LAK on r2SCAN geometries predicts that an O atom (bonded to 2 Ga and 1 Zn; 2.02 Å from the defect) at interstitial H (charge +1; as a hydroxyl; nearest metals Ga at 2.6 Å, In at 2.7 Å, In at 2.7 Å, Zn at 3.2 Å and Ga at 3.2 Å) in amorphous InGaZnO_x (In/Ga/Zn molar ratio 2/3/1) (remark: such values missed their lab check; a learned potential made the glass; includes a lasting rearrangement of the glass) has a ¹⁷O quadrupole coupling C_Q (eQV_zz/h) of 3.54 MHz.